formula  system  theory  remark  result
oxygen vacancy in amorphous InGaZnO<sub>4</sub> (cooling rate 3 K/ps)  avg. over sites  HISS  a learned potential made the glass; not checked against measurements  E<sub>a</sub>,min (single vacancy hop, q = +2) 0.75 eV
H_i defect in amorphous In-Zn oxide, cation ratio In:Zn = 2:1  avg. over sites  HSE06  a learned potential made the glass; not checked against measurements; only 9 of 32 sites gave a value; in r2SCAN it would probably ionise first at most sites; a larger cell would probably lower r2SCAN's barrier at most sites  ΔE‡ of the lowest-barrier hop from H on metal to hydroxyl, defect charge -1 1.25 eV
an O vacancy holding one H in amorphous In-Ga-Zn oxide (In:Ga:Zn = 4:2:3)  mean over 3 sites with 1 In + 1 Ga + 2 Zn around the site  HSE06  a learned potential made the glass; not checked against measurements; in r2SCAN it would probably ionise first at some sites  ΔE‡ of the lowest-barrier hop from H on metal to hydroxyl, defect charge +1 1.36 eV
amorphous Ga-Zn-O (Ga:Zn = 1:5) containing one interstitial H<sub>2</sub> molecule  averaged over sites bordering voids  HISS  a learned potential made the glass; not checked against measurements  lowest single-hop barrier for H<sub>2</sub> dissociation into a metal-bound H and a hydroxyl in charge state 0 0.62 eV; lowest activation barrier ΔE‡ for single-step H<sub>2</sub> migration (charge 0) 0.83 eV
O vacancy holding one H in amorphous In-Zn oxide (In:Zn = 1:3)  avg. over sites  DD-PBE0  a learned potential made the glass; not checked against measurements; in r2SCAN it would probably ionise first at some sites  ΔE‡ of the lowest-barrier hop from H on metal to hydroxyl, defect charge +1 1.25 eV
O vacancy holding one H in amorphous In-Zn oxide (In:Zn = 1:5)  mean over the 3 sites having 1 In and 3 Zn as neighbours  HSE06  a learned potential made the glass; not checked against measurements  minimum one-step diffusion barrier for H hopping between metal neighbors in the +1 charge state 0.55 eV
H_i defect in amorphous Ga-Zn oxide, cation ratio Ga:Zn = 2:1  mean over the 12 sites having 1 Ga and 1 Zn as neighbours  HSE06  a learned potential made the glass; not checked against measurements; in r2SCAN it would probably ionise first at some sites  minimum one-step diffusion barrier for H hopping between metal neighbors in the -1 charge state 0.81 eV
interstitial H<sub>2</sub> molecule in a-InGaZnO of composition In:Ga:Zn = 4:1:1  averaged over sites bordering voids  HSE06 (relaxed in HSE06)  a learned potential made the glass; not checked against measurements  lowest single-hop barrier for H<sub>2</sub> dissociation into a metal-bound H and a hydroxyl in charge state 0 0.52 eV; lowest activation barrier ΔE‡ for single-step H<sub>2</sub> migration (charge 0) 0.96 eV
one H atom captured in an O vacancy in a-InGaZnO_x (In:Ga:Zn = 10:1:1)  site with 3 In neighbours, averaged over 5 sites  HSE06  a learned potential made the glass; not checked against measurements; in r2SCAN it would probably ionise first at some sites  ΔE‡ of the lowest-barrier hop from H on metal to hydroxyl, defect charge +1 1.04 eV; minimum one-step diffusion barrier for H hopping between metal neighbors in the +1 charge state 1.83 eV
amorphous Ga-Zn-O (Ga:Zn = 1:2) containing one interstitial H<sub>2</sub> molecule  averaged over sites bordering voids  HSE06  a learned potential made the glass; not checked against measurements  lowest single-hop barrier for H<sub>2</sub> dissociation into a metal-bound H and a hydroxyl in charge state 0 0.46 eV; lowest activation barrier ΔE‡ for single-step H<sub>2</sub> migration (charge 0) 0.87 eV
interstitial H in amorphous In-Ga-Zn oxide (In:Ga:Zn = 1:1:2)  mean over sites  HSE06 (relaxed in HSE06)  a learned potential made the glass; not checked against measurements  E<sub>m</sub>,min for one proton hop to another O, q = +1 0.72 eV
interstitial H<sub>2</sub> molecule in a-InGaZnO of composition In:Ga:Zn = 1:1:4  averaged over sites bordering voids  r2SCAN  a learned potential made the glass; not checked against measurements  lowest single-hop barrier for H<sub>2</sub> dissociation into a metal-bound H and a hydroxyl in charge state 0 0.38 eV; lowest activation barrier ΔE‡ for single-step H<sub>2</sub> migration (charge 0) 0.88 eV
H_i defect in amorphous In-Ga oxide, cation ratio In:Ga = 1:1  mean value from 8 sites, O(hydroxyl) cation environment 1 × In + 1 × Ga  HSE06  a learned potential made the glass; not checked against measurements  E<sub>m</sub>,min for one proton hop to another O, q = +1 0.81 eV